Relaxed structures from a DFT study of these cases:
- tris(dimethylamino)silane adsorbed on a full inhibitor layer of aniline (bound by aniline → C6H6N* + ½ H2; 2.7 per nm²) on bare W(110)
- the reaction SiH(NMe2)3 → Si(NMe2)3* + H* (SiH(NMe2)3 = tris(dimethylamino)silane) at a full inhibitor layer of aniline (bound by aniline → C6H6N* + ½ H2; 2.7 per nm²) on bare W(110)
- the reaction [C6H5N]H* + SiH(NMe2)3 → [C6H5N]SiH(NMe2)2* + HNMe2 (SiH(NMe2)3 = tris(dimethylamino)silane) at a full inhibitor layer of aniline (bound by aniline → C6H6N* + ½ H2; 2.7 per nm²) on bare W(110)
- tris(dimethylamino)silane adsorbed on a full inhibitor layer of aniline (bound by aniline → C6H6N* + ½ H2; 2.7 per nm²), less one molecule per cell, on bare W(110)
- the reaction SiH(NMe2)3 → Si(NMe2)3* + H* (SiH(NMe2)3 = tris(dimethylamino)silane) at a full inhibitor layer of aniline (bound by aniline → C6H6N* + ½ H2; 2.7 per nm²), less one molecule per cell, on bare W(110)

They can include metastable forms and reference structures, such as a clean host or a free molecule. Learned potentials proposed many of the starting structures, and made any amorphous part.

A slab (C30H43N7SiW84), relaxed in r2SCAN+rVV10 with the first 42 atoms held:
165
Lattice="12.9382 0 0 -5.9863 11.47 0 0 0 27.5" pbc="T T F"
W 3.862 0.273 6
W 11.586 0.819 6
W 6.373 1.365 6
W 1.159 1.912 6
W 8.883 2.458 6
W 3.669 3.004 6
W -1.545 3.55 6
W 6.179 4.096 6
W 0.965 4.643 6
W 8.69 5.189 6
W 3.476 5.735 6
W -1.738 6.281 6
W 5.986 6.827 6
W 0.772 7.374 6
W 8.497 7.92 6
W 3.283 8.466 6
W -1.931 9.012 6
W 5.793 9.558 6
W 0.579 10.104 6
W -4.635 10.651 6
W 3.09 11.197 6
W 0 0 8.235
W 7.724 0.546 8.235
W 2.51 1.092 8.235
W 10.235 1.639 8.235
W 5.021 2.185 8.235
W -0.193 2.731 8.235
W 7.531 3.277 8.235
W 2.317 3.823 8.235
W 10.042 4.37 8.235
W 4.828 4.916 8.235
W -0.386 5.462 8.235
W 7.338 6.008 8.235
W 2.124 6.554 8.235
W -3.09 7.101 8.235
W 4.635 7.647 8.235
W -0.579 8.193 8.235
W 7.145 8.739 8.235
W 1.931 9.285 8.235
W -3.283 9.832 8.235
W 4.441 10.378 8.235
W -0.772 10.924 8.235
W 3.871 0.272 10.444
W 0.759 7.402 10.433
W 3.287 8.453 10.444
W 0.591 10.108 10.433
W 3.114 11.171 10.419
W 11.592 0.84 10.461
W 6.352 1.364 10.464
W 1.153 1.915 10.527
W 8.889 2.464 10.481
W 3.638 3.012 10.48
W -1.55 3.553 10.453
W 6.199 4.077 10.46
W 0.964 4.646 10.494
W 8.696 5.184 10.478
W 3.46 5.744 10.483
W -1.753 6.29 10.48
W 5.996 6.82 10.461
W 8.493 7.92 10.493
W -1.934 9.02 10.485
W 5.808 9.554 10.518
W -4.63 10.651 10.507
W 7.851 0.533 12.588
W 10.26 1.714 12.605
W 4.844 4.87 12.63
W -0.387 5.516 12.557
W 7.301 5.996 12.649
W -0.602 8.244 12.63
W -3.284 9.796 12.643
W 4.405 10.418 12.579
W 2.629 1.064 12.695
W 5.032 2.161 12.654
W -0.174 2.769 12.687
W 7.51 3.282 12.719
W 9.99 4.367 12.675
W 2.069 6.566 12.656
W -3.04 7.106 12.721
W 4.618 7.635 12.711
W 7.096 8.728 12.713
W 1.921 9.247 12.673
W -0.691 10.933 12.698
W 12.787 0.007 12.829
W 2.285 3.901 12.854
N 6.28 2.167 14.372
N 2.686 5.559 14.405
C 6.616 0.767 14.549
N 1.012 3.127 14.462
N 9.957 5.698 14.466
C 4.057 5.994 14.581
C -5.105 10.384 14.63
C -3.751 11.045 14.584
C 8.031 0.484 14.75
C 1.018 1.726 14.691
C 2.447 10.543 14.682
C 2.29 1.035 14.811
C 5.026 4.939 14.812
C 6.436 5.318 14.846
C 5.794 7.733 14.824
C 0.064 9.834 14.768
C -0.387 11.22 14.839
H 9.061 5.452 14.876
C 6.837 6.695 14.874
C 4.389 7.378 14.874
C 1.489 9.473 14.854
C -0.223 1.082 15.011
H 7.873 9.356 14.998
H 3.469 10.347 15.03
H -0.813 7.158 15.058
H -2.968 10.495 15.118
C 6.671 11.142 15.073
H 5.998 2.633 15.236
H 0.619 3.681 15.22
H -0.626 9.118 15.215
H 8.643 1.199 15.293
H 11.869 1.69 15.313
H 7.113 4.602 15.306
H 2.141 5.49 15.264
H 6.024 8.663 15.329
H 4.735 0.019 15.438
H 4.685 4.07 15.364
C -1.988 5.418 15.434
H 7.748 6.942 15.412
H 3.679 8.014 15.388
H 3.013 1.446 15.51
H 1.753 8.626 15.48
H 5.825 10.648 15.532
C -0.875 6.241 15.627
H 9.952 3.645 16.125
C -2.125 4.292 16.268
C 0.084 5.937 16.596
H 3.252 3.286 16.714
H 0.911 6.623 16.75
H 7.38 2.985 17.104
H 3.094 5.564 17.147
H 6.58 0.718 17.223
C -1.171 3.994 17.227
H 1.383 2.078 17.396
C -0.048 4.809 17.394
H 6.426 4.301 17.815
H -1.296 3.115 17.85
C 6.716 3.257 17.938
H 4.403 6.486 17.893
H 5.017 0.369 17.975
C 5.906 0.995 18.041
N 5.547 2.4 17.969
Si 3.94 3.019 18.006
H 0.697 4.576 18.147
C 3.572 5.794 18.1
H 1.424 0.487 18.162
C 1.607 1.557 18.328
N 2.978 1.794 18.727
N 4.035 4.577 18.723
H 2.845 6.324 18.731
H 7.308 3.168 18.861
H 6.422 0.765 18.985
H 0.893 1.902 19.092
H 3.196 0.072 19.924
H 5.55 5.47 19.899
C 3.314 1.162 19.985
C 4.685 4.797 19.996
H 4.35 1.37 20.255
H 5.045 3.853 20.41
H 3.998 5.247 20.726
H 2.671 1.518 20.803

A slab (C30H43N7SiW84), relaxed in r2SCAN+rVV10 with the first 42 atoms held:
165
Lattice="12.9382 0 0 -5.9863 11.47 0 0 0 27.5" pbc="T T F"
W 3.862 0.273 6
W 11.586 0.819 6
W 6.373 1.365 6
W 1.159 1.912 6
W 8.883 2.458 6
W 3.669 3.004 6
W -1.545 3.55 6
W 6.179 4.096 6
W 0.965 4.643 6
W 8.69 5.189 6
W 3.476 5.735 6
W -1.738 6.281 6
W 5.986 6.827 6
W 0.772 7.374 6
W 8.497 7.92 6
W 3.283 8.466 6
W -1.931 9.012 6
W 5.793 9.558 6
W 0.579 10.104 6
W -4.635 10.651 6
W 3.09 11.197 6
W 0 0 8.235
W 7.724 0.546 8.235
W 2.51 1.092 8.235
W 10.235 1.639 8.235
W 5.021 2.185 8.235
W -0.193 2.731 8.235
W 7.531 3.277 8.235
W 2.317 3.823 8.235
W 10.042 4.37 8.235
W 4.828 4.916 8.235
W -0.386 5.462 8.235
W 7.338 6.008 8.235
W 2.124 6.554 8.235
W -3.09 7.101 8.235
W 4.635 7.647 8.235
W -0.579 8.193 8.235
W 7.145 8.739 8.235
W 1.931 9.285 8.235
W -3.283 9.832 8.235
W 4.441 10.378 8.235
W -0.772 10.924 8.235
W 3.871 0.271 10.443
W 0.76 7.403 10.434
W 3.287 8.453 10.445
W 0.591 10.107 10.433
W 3.114 11.171 10.419
W 11.592 0.84 10.462
W 6.352 1.364 10.464
W 1.153 1.915 10.527
W 8.889 2.464 10.481
W 3.637 3.012 10.48
W -1.55 3.552 10.453
W 6.199 4.078 10.46
W 0.964 4.646 10.494
W 8.696 5.185 10.479
W 3.46 5.745 10.484
W -1.753 6.29 10.48
W 5.996 6.82 10.461
W 8.493 7.92 10.493
W -1.934 9.02 10.485
W 5.809 9.554 10.518
W -4.63 10.652 10.506
W 7.849 0.533 12.585
W 10.258 1.714 12.605
W 4.845 4.87 12.629
W -0.387 5.515 12.557
W -0.602 8.244 12.63
W -3.282 9.796 12.642
W 4.406 10.418 12.578
W 2.629 1.063 12.694
W 5.032 2.16 12.652
W -0.176 2.772 12.687
W 7.51 3.282 12.716
W 9.99 4.366 12.676
W 7.301 5.996 12.652
W 2.07 6.567 12.657
W -3.038 7.105 12.723
W 4.62 7.634 12.713
W 7.097 8.731 12.709
W 1.922 9.246 12.677
W -0.691 10.933 12.7
W 12.789 0.011 12.829
W 2.281 3.9 12.856
N 6.284 2.165 14.367
N 2.682 5.56 14.407
C 6.621 0.766 14.549
N 1.007 3.119 14.463
N 9.958 5.694 14.468
C 4.054 5.99 14.582
C -5.103 10.377 14.626
C -3.75 11.04 14.582
C 8.036 0.482 14.749
C 1.014 1.717 14.694
C 2.45 10.54 14.692
C 2.289 1.029 14.81
C 5.017 4.93 14.813
C 5.802 7.718 14.824
C 0.067 9.831 14.767
C -0.384 11.219 14.839
C 6.428 5.3 14.851
H 9.061 5.448 14.875
C 6.839 6.673 14.878
C 4.394 7.372 14.876
C 1.493 9.472 14.86
C -0.224 1.071 15.019
H 7.878 9.347 14.99
H 3.472 10.344 15.039
H -0.795 7.132 15.064
H -2.966 10.491 15.116
C 6.673 11.132 15.076
H 6.004 2.633 15.23
H 0.612 3.672 15.222
H -0.624 9.114 15.212
H 8.652 1.199 15.284
H 11.866 1.677 15.319
H 7.101 4.577 15.303
H 2.137 5.498 15.266
H 6.04 8.646 15.329
H 4.742 0.018 15.444
H 4.668 4.061 15.359
C -1.992 5.405 15.439
H 7.751 6.916 15.416
H 3.689 8.012 15.393
H 3.013 1.441 15.506
H 1.754 8.62 15.481
H 5.828 10.633 15.532
C -0.871 6.217 15.636
H 9.928 3.642 16.125
C -2.142 4.279 16.27
C 0.081 5.902 16.607
H 3.388 3.163 16.725
H 0.915 6.579 16.766
H 7.492 2.688 16.98
C -1.194 3.969 17.232
H 3.063 5.402 17.19
H 6.586 0.471 17.289
H 1.52 2.005 17.449
C -0.064 4.774 17.404
H 6.658 4.087 17.689
C 6.895 3.034 17.837
H 4.32 6.481 17.803
H -1.329 3.09 17.852
N 5.681 2.251 17.971
Si 4.106 2.943 18.01
H 5.037 0.259 18.119
C 5.963 0.833 18.115
C 3.617 5.685 18.086
H 0.675 4.532 18.158
H 1.532 0.48 18.343
C 1.728 1.558 18.422
N 4.311 4.535 18.618
H 7.533 2.945 18.729
N 3.098 1.81 18.815
H 2.904 6.109 18.81
H 6.502 0.629 19.051
H 1.011 1.972 19.149
H 5.819 5.607 19.632
C 5.063 4.831 19.817
H 3.294 0.18 20.141
C 3.421 1.271 20.119
H 5.582 3.939 20.172
H 4.459 1.49 20.377
H 4.413 5.191 20.627
H 2.779 1.694 20.905

A slab (C30H43N7SiW84), relaxed in r2SCAN+rVV10 with the first 42 atoms held:
165
Lattice="12.9382 0 0 -5.9863 11.47 0 0 0 27.5" pbc="T T F"
W 3.862 0.273 6
W 11.586 0.819 6
W 6.373 1.365 6
W 1.159 1.912 6
W 8.883 2.458 6
W 3.669 3.004 6
W -1.545 3.55 6
W 6.179 4.096 6
W 0.965 4.643 6
W 8.69 5.189 6
W 3.476 5.735 6
W -1.738 6.281 6
W 5.986 6.827 6
W 0.772 7.374 6
W 8.497 7.92 6
W 3.283 8.466 6
W -1.931 9.012 6
W 5.793 9.558 6
W 0.579 10.104 6
W -4.635 10.651 6
W 3.09 11.197 6
W 0 0 8.235
W 7.724 0.546 8.235
W 2.51 1.092 8.235
W 10.235 1.639 8.235
W 5.021 2.185 8.235
W -0.193 2.731 8.235
W 7.531 3.277 8.235
W 2.317 3.823 8.235
W 10.042 4.37 8.235
W 4.828 4.916 8.235
W -0.386 5.462 8.235
W 7.338 6.008 8.235
W 2.124 6.554 8.235
W -3.09 7.101 8.235
W 4.635 7.647 8.235
W -0.579 8.193 8.235
W 7.145 8.739 8.235
W 1.931 9.285 8.235
W -3.283 9.832 8.235
W 4.441 10.378 8.235
W -0.772 10.924 8.235
W 3.875 0.273 10.446
W 0.756 7.401 10.43
W 3.282 8.446 10.45
W 0.588 10.106 10.431
W 3.111 11.174 10.42
W 11.59 0.838 10.457
W 6.352 1.365 10.466
W 1.151 1.914 10.527
W 8.888 2.463 10.483
W 3.642 3.008 10.485
W -1.551 3.552 10.454
W 6.177 4.079 10.469
W 0.967 4.646 10.495
W 8.698 5.183 10.47
W 3.473 5.733 10.505
W -1.751 6.287 10.475
W 5.998 6.823 10.458
W 8.495 7.928 10.483
W -1.93 9.023 10.484
W 5.805 9.559 10.513
W -4.636 10.649 10.511
W 7.841 0.516 12.596
W 10.267 1.691 12.604
W -0.383 5.516 12.553
W 7.285 6.021 12.615
W -0.609 8.221 12.647
W -3.278 9.791 12.634
W 4.404 10.425 12.581
W 2.629 1.057 12.691
W 5.039 2.16 12.668
W -0.157 2.771 12.687
W 7.511 3.251 12.708
W 9.992 4.379 12.693
W 4.866 4.869 12.653
W 2.038 6.562 12.687
W -3.046 7.116 12.695
W 4.597 7.652 12.689
W 1.921 9.244 12.664
W -0.689 10.93 12.708
W 2.309 3.916 12.842
W 7.09 8.69 12.775
W 6.794 11.461 12.835
H 9.17 3.09 13.81
N 6.258 2.122 14.402
N 1.044 3.139 14.446
N 2.765 5.595 14.42
N 9.912 5.784 14.432
C 4.129 6.085 14.539
C 6.603 0.717 14.566
C -5.123 10.394 14.641
C -3.764 11.038 14.571
C 8.025 0.454 14.75
C 1.05 1.742 14.696
C 6.571 5.565 14.693
C 0.093 9.771 14.708
C 2.462 10.517 14.668
C 2.305 1.022 14.81
H 4.949 4.099 14.758
H 8.994 5.624 14.835
C 6.879 7.011 14.766
C 4.368 7.484 14.841
C 5.744 7.938 14.812
C 1.521 9.432 14.837
C -0.39 11.153 14.846
C -0.202 1.113 15.003
H 7.849 9.375 15.028
H 3.489 10.337 15.013
C 5.172 5.133 15.128
H -0.575 9.004 15.106
H -2.977 10.475 15.086
C 6.668 11.177 15.08
H 0.64 3.71 15.187
H 7.325 4.944 15.167
H 8.629 1.165 15.307
H 11.891 1.723 15.299
H 6.139 2.629 15.281
H 2.255 5.542 15.301
H 3.619 8.081 15.344
H 5.9 8.872 15.333
H 7.752 7.283 15.358
H 3.061 1.401 15.485
C -2.116 5.845 15.533
H 1.767 8.589 15.476
H -1.239 11.387 15.482
H -1.813 3.738 15.562
H 5.813 10.714 15.554
H -2.311 7.954 15.777
H 3.183 3.424 15.964
C -1.554 4.674 16.046
C -1.836 7.057 16.165
H 8.377 3.242 16.392
H 8.288 4.93 16.912
C 2.953 3.485 17.028
Si 5.315 4.953 17.048
H 1.903 3.79 17.119
C -0.707 4.721 17.149
C 7.999 3.914 17.177
H 6.633 1.668 17.317
C -0.971 7.108 17.252
N 6.562 3.784 17.356
H 3.031 2.475 17.461
H 4.963 8.4 17.487
H -0.307 3.798 17.556
H 3.714 7.146 17.573
N 3.816 4.43 17.693
C -0.393 5.94 17.743
H -0.749 8.062 17.716
N 5.67 6.431 17.847
H 7.477 7.551 17.82
C 6.237 2.487 17.934
H 5.159 2.355 18.017
C 4.668 7.469 17.99
H 8.528 3.661 18.107
C 6.936 6.814 18.433
H 0.278 5.979 18.593
H 7.579 5.951 18.583
H 6.672 2.38 18.937
C 3.541 4.516 19.115
H 4.514 7.703 19.053
H 2.51 4.85 19.287
H 6.767 7.271 19.416
H 3.657 3.541 19.613
H 4.217 5.224 19.592

A slab (C30H43N7SiW84), relaxed in r2SCAN+rVV10 with the first 42 atoms held:
165
Lattice="12.9382 0 0 -5.9863 11.47 0 0 0 27.5" pbc="T T F"
W 3.862 0.273 6
W 11.586 0.819 6
W 6.373 1.365 6
W 1.159 1.912 6
W 8.883 2.458 6
W 3.669 3.004 6
W -1.545 3.55 6
W 6.179 4.096 6
W 0.965 4.643 6
W 8.69 5.189 6
W 3.476 5.735 6
W -1.738 6.281 6
W 5.986 6.827 6
W 0.772 7.374 6
W 8.497 7.92 6
W 3.283 8.466 6
W -1.931 9.012 6
W 5.793 9.558 6
W 0.579 10.104 6
W -4.635 10.651 6
W 3.09 11.197 6
W 0 0 8.235
W 7.724 0.546 8.235
W 2.51 1.092 8.235
W 10.235 1.639 8.235
W 5.021 2.185 8.235
W -0.193 2.731 8.235
W 7.531 3.277 8.235
W 2.317 3.823 8.235
W 10.042 4.37 8.235
W 4.828 4.916 8.235
W -0.386 5.462 8.235
W 7.338 6.008 8.235
W 2.124 6.554 8.235
W -3.09 7.101 8.235
W 4.635 7.647 8.235
W -0.579 8.193 8.235
W 7.145 8.739 8.235
W 1.931 9.285 8.235
W -3.283 9.832 8.235
W 4.441 10.378 8.235
W -0.772 10.924 8.235
W 3.875 0.272 10.445
W 0.757 7.402 10.431
W 0.588 10.106 10.432
W 3.111 11.173 10.42
W 11.591 0.837 10.457
W 6.352 1.365 10.466
W 1.152 1.913 10.528
W 8.888 2.463 10.481
W 3.642 3.008 10.486
W -1.551 3.551 10.452
W 6.177 4.079 10.468
W 0.967 4.646 10.495
W 8.697 5.184 10.47
W 3.472 5.734 10.506
W -1.751 6.287 10.475
W 5.997 6.823 10.458
W 8.495 7.927 10.483
W 3.282 8.448 10.451
W -1.93 9.022 10.484
W 5.806 9.559 10.514
W -4.636 10.649 10.511
W 7.841 0.517 12.592
W 10.267 1.691 12.604
W -0.384 5.515 12.552
W 7.283 6.02 12.616
W -0.609 8.222 12.645
W -3.277 9.789 12.634
W 4.404 10.426 12.582
W 2.63 1.057 12.689
W 5.039 2.158 12.666
W -0.159 2.771 12.686
W 7.51 3.252 12.706
W 9.991 4.378 12.69
W 4.864 4.869 12.653
W 2.038 6.563 12.686
W -3.047 7.114 12.696
W 4.597 7.653 12.69
W 1.92 9.245 12.67
W -0.689 10.929 12.708
W 2.307 3.916 12.844
W 7.09 8.69 12.775
W 6.794 11.461 12.838
H 9.168 3.091 13.809
N 6.262 2.128 14.399
N 1.04 3.137 14.447
N 2.758 5.597 14.421
N 9.917 5.777 14.434
C 4.123 6.084 14.537
C 6.612 0.725 14.566
C -5.12 10.393 14.641
C -3.762 11.038 14.572
C 8.034 0.463 14.747
C 1.048 1.74 14.697
C 6.563 5.556 14.694
C 0.106 9.778 14.712
C 2.472 10.526 14.667
C 2.304 1.023 14.809
H 4.935 4.095 14.76
H 9.004 5.598 14.84
C 6.878 7 14.768
C 4.368 7.482 14.843
C 5.746 7.931 14.816
C 1.533 9.441 14.843
C -0.379 11.159 14.846
C -0.202 1.109 15.008
H 7.854 9.373 15.026
H 3.501 10.349 15.01
C 5.162 5.129 15.127
H -0.561 9.011 15.112
H -2.974 10.477 15.086
C 6.672 11.173 15.085
H 0.631 3.706 15.186
H 7.315 4.929 15.162
H 8.639 1.177 15.301
H 11.891 1.719 15.303
H 6.132 2.633 15.279
H 2.247 5.549 15.303
H 3.622 8.08 15.346
H 5.906 8.862 15.342
H 7.752 7.269 15.36
H 3.064 1.403 15.48
C -2.096 5.813 15.524
H 1.781 8.6 15.485
H -1.229 11.392 15.482
H -1.896 3.694 15.593
H 5.817 10.708 15.557
H -2.186 7.93 15.727
H 3.168 3.422 15.963
C -1.589 4.626 16.055
C -1.744 7.022 16.124
H 8.381 3.28 16.444
H 8.271 4.981 16.914
C 2.944 3.469 17.028
H 1.891 3.76 17.13
C -0.718 4.652 17.14
Si 5.293 4.968 17.05
C 7.993 3.97 17.209
C -0.852 7.051 17.191
H 6.659 1.712 17.34
N 6.557 3.826 17.384
H 3.039 2.455 17.45
H 4.82 8.402 17.485
H -0.354 3.718 17.557
H 3.617 7.104 17.582
H -0.571 8.003 17.629
N 3.802 4.418 17.694
C -0.327 5.867 17.698
N 5.602 6.463 17.838
H 7.33 7.695 17.783
H 5.17 2.376 18.03
C 6.246 2.524 17.956
C 4.562 7.462 17.991
H 8.522 3.75 18.147
C 6.859 6.908 18.394
H 0.364 5.889 18.532
H 7.562 6.085 18.497
H 6.675 2.419 18.963
C 3.539 4.49 19.119
H 4.41 7.691 19.055
H 2.509 4.82 19.304
H 6.698 7.329 19.395
H 3.66 3.509 19.604
H 4.219 5.194 19.597

A slab (C30H43N7SiW84), relaxed in r2SCAN+rVV10 with the first 42 atoms held:
165
Lattice="12.9382 0 0 -5.9863 11.47 0 0 0 27.5" pbc="T T F"
W 3.862 0.273 6
W 11.586 0.819 6
W 6.373 1.365 6
W 1.159 1.912 6
W 8.883 2.458 6
W 3.669 3.004 6
W -1.545 3.55 6
W 6.179 4.096 6
W 0.965 4.643 6
W 8.69 5.189 6
W 3.476 5.735 6
W -1.738 6.281 6
W 5.986 6.827 6
W 0.772 7.374 6
W 8.497 7.92 6
W 3.283 8.466 6
W -1.931 9.012 6
W 5.793 9.558 6
W 0.579 10.104 6
W -4.635 10.651 6
W 3.09 11.197 6
W 0 0 8.235
W 7.724 0.546 8.235
W 2.51 1.092 8.235
W 10.235 1.639 8.235
W 5.021 2.185 8.235
W -0.193 2.731 8.235
W 7.531 3.277 8.235
W 2.317 3.823 8.235
W 10.042 4.37 8.235
W 4.828 4.916 8.235
W -0.386 5.462 8.235
W 7.338 6.008 8.235
W 2.124 6.554 8.235
W -3.09 7.101 8.235
W 4.635 7.647 8.235
W -0.579 8.193 8.235
W 7.145 8.739 8.235
W 1.931 9.285 8.235
W -3.283 9.832 8.235
W 4.441 10.378 8.235
W -0.772 10.924 8.235
W 3.875 0.279 10.445
W -1.542 3.557 10.442
W 0.751 7.401 10.436
W 3.284 8.448 10.438
W 0.588 10.106 10.434
W 3.112 11.173 10.428
W 11.601 0.837 10.46
W 6.368 1.375 10.484
W 1.159 1.923 10.529
W 8.888 2.462 10.496
W 3.648 3.017 10.489
W 6.201 4.075 10.475
W 0.964 4.647 10.493
W 8.68 5.162 10.484
W 3.46 5.744 10.485
W -1.758 6.277 10.463
W 5.992 6.811 10.467
W 8.492 7.913 10.471
W -1.925 9.031 10.471
W 5.805 9.551 10.51
W -4.628 10.66 10.495
W 10.292 1.658 12.565
W -0.454 5.514 12.567
W -3.115 7.139 12.603
W -0.638 8.226 12.635
W 1.926 9.241 12.643
W -3.292 9.811 12.626
W 4.412 10.407 12.586
W 7.856 0.52 12.656
W 2.641 1.061 12.704
W 5.053 2.164 12.681
W -0.17 2.783 12.698
W 10.027 4.365 12.704
W 4.844 4.859 12.651
W 7.299 6.044 12.677
W 2.05 6.561 12.656
W 4.61 7.638 12.708
W 7.095 8.744 12.695
W -0.692 10.928 12.691
W 12.816 0.025 12.823
W 7.58 3.237 12.815
W 2.267 3.923 12.866
N 6.155 2.038 14.451
N 1.069 3.061 14.458
N 2.566 5.641 14.453
C 6.481 0.624 14.565
N 8.998 4.067 14.563
C 3.946 6.034 14.584
C 0.009 9.668 14.643
C -5.029 10.321 14.625
C -3.676 10.981 14.59
C 1.128 1.652 14.667
H 8.668 5.008 14.746
C 2.359 10.448 14.731
C 7.888 0.36 14.804
C 2.396 0.972 14.832
C 4.847 4.927 14.817
C 6.264 5.224 14.815
C 5.791 7.666 14.823
C 1.442 9.341 14.804
C -0.494 11.045 14.825
C 6.779 6.569 14.886
C 4.369 7.393 14.878
C -0.109 1.013 15.005
H -0.663 8.885 15.03
H 7.942 9.292 14.988
H 10.27 1.769 15.072
H 3.378 10.286 15.1
H -2.903 10.403 15.1
C 6.759 11.084 15.072
H 6.876 4.444 15.243
H 5.979 2.506 15.341
H 0.711 3.589 15.25
H 2.042 5.707 15.329
H 6.078 8.585 15.32
H 8.419 1.067 15.42
H 12.036 1.646 15.357
H 4.47 4.075 15.376
H -1.597 6.317 15.402
H 3.691 8.079 15.37
H 1.687 8.475 15.412
H 3.117 1.373 15.539
H 7.646 6.747 15.518
H 5.903 10.595 15.52
H -1.335 11.258 15.473
H 0.008 5.677 15.706
C 9.293 3.512 15.816
C 9.996 2.32 15.971
C -0.943 5.921 16.188
H -1.405 4.994 16.561
H -2.473 8.031 16.779
H 8.351 5.121 16.896
H 2.298 3.94 16.981
C 8.896 4.186 16.984
C 10.323 1.828 17.227
N -0.743 6.924 17.219
H 0.233 9.409 17.234
H 10.876 0.898 17.31
H 3.886 5.831 17.257
H 0.651 4.121 17.611
C -1.994 7.537 17.636
N 1.821 5.879 17.661
C 1.691 4.429 17.753
H 1.813 9.973 17.793
H 3.28 7.381 17.852
C 3.187 6.299 17.956
H -2.708 6.803 18.039
C 0.838 9.583 18.122
C 9.219 3.696 18.24
C 9.943 2.516 18.375
Si 0.521 6.801 18.372
H -1.81 8.289 18.405
H 2.018 4.042 18.73
H 0.357 10.367 18.723
N 0.966 8.364 18.892
H 3.501 6.02 18.975
H 8.91 4.247 19.121
H 10.204 2.137 19.355
H 0.102 6.065 19.611
H 2.71 8.877 19.98
C 1.673 8.547 20.141
H 1.702 7.613 20.707
H 1.179 9.304 20.764

A slab (C28H36N6SiW84), relaxed in r2SCAN+rVV10 with the first 42 atoms held:
155
Lattice="12.9382 0 0 -5.9863 11.47 0 0 0 27.5" pbc="T T F"
W 3.862 0.273 6
W 11.586 0.819 6
W 6.373 1.365 6
W 1.159 1.912 6
W 8.883 2.458 6
W 3.669 3.004 6
W -1.545 3.55 6
W 6.179 4.096 6
W 0.965 4.643 6
W 8.69 5.189 6
W 3.476 5.735 6
W -1.738 6.281 6
W 5.986 6.827 6
W 0.772 7.374 6
W 8.497 7.92 6
W 3.283 8.466 6
W -1.931 9.012 6
W 5.793 9.558 6
W 0.579 10.104 6
W -4.635 10.651 6
W 3.09 11.197 6
W 0 0 8.235
W 7.724 0.546 8.235
W 2.51 1.092 8.235
W 10.235 1.639 8.235
W 5.021 2.185 8.235
W -0.193 2.731 8.235
W 7.531 3.277 8.235
W 2.317 3.823 8.235
W 10.042 4.37 8.235
W 4.828 4.916 8.235
W -0.386 5.462 8.235
W 7.338 6.008 8.235
W 2.124 6.554 8.235
W -3.09 7.101 8.235
W 4.635 7.647 8.235
W -0.579 8.193 8.235
W 7.145 8.739 8.235
W 1.931 9.285 8.235
W -3.283 9.832 8.235
W 4.441 10.378 8.235
W -0.772 10.924 8.235
W -1.546 3.552 10.441
W 0.763 7.403 10.428
W 3.28 8.455 10.449
W 0.588 10.113 10.431
W 3.1 11.176 10.44
W 3.883 0.296 10.466
W 11.588 0.841 10.457
W 6.354 1.355 10.476
W 1.16 1.915 10.526
W 8.886 2.454 10.474
W 3.661 3.008 10.529
W 6.186 4.062 10.453
W 0.973 4.645 10.492
W 8.707 5.195 10.451
W 3.468 5.739 10.497
W -1.75 6.282 10.465
W 5.99 6.823 10.463
W 8.492 7.925 10.479
W -1.937 9.018 10.462
W 5.802 9.559 10.517
W -4.639 10.651 10.502
W 10.266 1.707 12.574
W 7.56 3.292 12.575
W -0.39 5.505 12.554
W 7.301 6.031 12.599
W -0.612 8.186 12.608
W -3.29 9.772 12.605
W 4.391 10.435 12.594
W 7.805 0.558 12.691
W 2.608 1.045 12.69
W -0.168 2.774 12.681
W 10.022 4.394 12.685
W 4.903 4.826 12.691
W 2.055 6.561 12.661
W -3.053 7.118 12.687
W 4.583 7.668 12.691
W 1.909 9.274 12.683
W -0.726 10.911 12.66
W 12.776 0.001 12.828
W 2.296 3.9 12.842
W 7.07 8.7 12.759
W 5.096 2.143 12.929
N 1.046 3.086 14.437
N 2.674 5.593 14.413
N 9.898 5.742 14.428
C 0.095 9.526 14.55
C -3.842 10.977 14.54
C 4.04 6.061 14.556
C -5.208 10.359 14.601
C 6.195 0.539 14.687
C 1.027 1.687 14.689
C 6.444 5.47 14.689
C 2.294 10.619 14.749
C 7.654 0.47 14.832
C 2.27 0.947 14.805
C 5.049 5.041 14.818
C 6.813 6.896 14.761
C 5.711 7.863 14.83
C 1.531 9.39 14.823
C -0.589 10.8 14.797
N 5.537 1.795 14.925
H 8.983 5.635 14.854
C 4.335 7.443 14.869
H -0.491 8.637 14.852
C -0.24 1.084 15.001
H 7.758 9.327 14.962
H -3.079 10.369 15.038
H 3.324 10.584 15.115
C 6.597 11.15 15.064
H 0.695 3.665 15.194
H 7.139 4.787 15.175
H 11.864 1.713 15.291
H 2.135 5.573 15.277
H 8.15 1.251 15.394
H -1.329 3.989 15.394
H 7.681 7.118 15.38
H 3.599 8.067 15.354
H 5.898 8.784 15.364
H -1.471 10.847 15.422
H 3.048 1.288 15.477
H 4.808 4.267 15.528
C -2.109 5.959 15.493
H 1.844 8.59 15.487
H 5.732 10.692 15.524
H 3.109 3.263 15.768
C -1.244 4.944 15.901
H -2.773 7.959 15.87
C -2.09 7.174 16.183
Si 5.777 2.266 16.601
H 6.868 3.282 16.676
C 3.126 3.336 16.852
C -0.342 5.157 16.941
H 3.025 4.401 17.119
H 2.24 2.813 17.242
C -1.189 7.386 17.218
H 0.306 4.35 17.272
N 4.333 2.773 17.401
N 6.385 1.01 17.602
C -0.296 6.385 17.59
H -0.082 10.424 17.605
H 2.256 11.466 17.577
H 8.335 1.764 17.698
H -1.177 8.342 17.73
H 4.527 0.063 17.772
C 7.765 0.888 18.01
C -0.415 11.374 18.049
H 0.408 6.552 18.396
C 4.401 2.989 18.837
H 7.842 0.807 19.103
H 4.37 4.06 19.082
H -0.368 11.268 19.143
H 5.318 2.567 19.247
H 3.55 2.509 19.338
